First-principles data

body-centered cubic molybdenum / DFT-PBEsol / bulk modulus B0 282 GPa [lab value: bulk modulus 261.2 GPa (bcc, polycrystal, 293 K)]
Pd2NiSi6 (space group P-3m1, no. 164) / PET-OMat-S (machine-learned potential) (remark: doubtful: it relaxed to a cell whose proportions differ from the given one's by over 8%) / bulk modulus B0 126 GPa